Calculated properties

Formula & Case & Functional & Remark & Classical thermal barrier for hole capture from the 1D configuration-coordinate model, starting charge state +5 [eV] & Marcus barrier for hole capture in charge state +5 [eV] \\
\hline
monoclinic HfO$_{2}$ & W in an interstitial position, total magnetic moment 0 μB for q = +6 and 1 μB for q = +5 & HISS & an unsure charge correction; the host also self-traps holes; such barriers missed their lab check, and real ones can be far lower & 0.02 & 0.02 \\